| compound | space group | system | functional | result |
|---|---|---|---|---|
| 2H delafossite cuprous aluminate | - | biaxially strained by -0.8% in the (10-10) plane | HSE06 | lowest q = 0 optical phonon frequency ν_opt (minus sign if imaginary) 66.52 1/cm |
| Ag10SiGe | Imm2 | - | PBEsol | mean Ge–neighbor distance (12 nearest neighbors) 2.861 Å |